DFT results

Crystal; Case; Functional; Remark; Pd 3d5/2 core-level binding energy relative to E_F (calibrated against one experimental peak) [eV]; Palladium 3d5/2 core-electron binding energy shift (ΔCEBE) from the same level in the substrate [eV]
clean Pd(111) surface; "surface Pd atom (bonded to H and 9 Pd; level with the adsorbate-free surface's top heavy atom; one of 3 alike) beside the adsorbed product of the step NH3 → NH2* + H* (NH3 dissociates at a bond to H), coverage 0.95 per nm²"; RPBE ΔSCF on r²SCAN+rVV10 geometries; the product may have lower forms; 335.02; -0.06